Calculated properties

HSE06 predicts that Heusler FeCo2Ga (+2.4% biaxial (001) strain at constant perpendicular cell length) (remark: without LO-TO splitting) has a highest-frequency Γ mode without LO–TO splitting of 243 cm^-1.